MACE-MPA-0 (machine-learned potential) run on Hf2Sc9Zr in No. 71 finished: bulk modulus K = 56 GPa
SevenNet-l3i5 (machine-learned potential) run on Hf2MoN2V in No. 6 finished: bulk modulus K = 226 GPa
PET-OMat-S (machine-learned potential) run on HgS2Te4Zn5 in No. 156 finished: bulk modulus K = 45 GPa
DFT-HSE06 run on Co2Ta3W in No. 42 finished: bulk modulus K = 261 GPa
DFT-HSE06 run on Nb2Fe3Co in R-3m (remark: doubtful) finished: bulk modulus K = 153 GPa
PET-MAD-S 1.6 (machine-learned potential) run on Cd3MgSTe3 in No. 8 finished: bulk modulus K = 42 GPa
SevenNet-0 (machine-learned potential) run on MgSe2Te3Zn4 in No. 119 finished: bulk modulus K = 45 GPa
DFT-PBEsol run on AsC2Nb3 in No. 194 finished: bulk modulus K = 238 GPa
PET-OMat-S (machine-learned potential) run on Cu3Ni2Sr in No. 191 finished: bulk modulus K = 96 GPa
PET-OMAD-S (machine-learned potential) run on TlHfS2Cl in P21/m finished: bulk modulus K = 29 GPa
PET-OMat-S (machine-learned potential) run on BiIn6P3Sb2 in No. 156 finished: bulk modulus K = 42 GPa
DFT-r2SCAN run on FeMn2Ni4Pt2 in No. 71 (remark: not the ground state; doubtful) finished: bulk modulus K = 182 GPa